DFT results

4H-silicon carbide, nearest-neighbor Ti_Si–O_i pair, 4H polytype, charge +1, spin 1/2, on the quasi-cubic site of Si, about Cs symmetry, nucleus: C with 4 Si at 1.88 to 1.89 Å, 2.9 Å from the atom with the most spin, mean of 2 alike
functional: DD-PBE0 on HSE06 geometries
isotropic HFCC for ¹³C: 14.2 MHz
dipolar ¹³C hyperfine coupling constant T (A∥ = a_iso + 2T): 4.86 MHz
Voronoi spin population of the atom: 0.044 electrons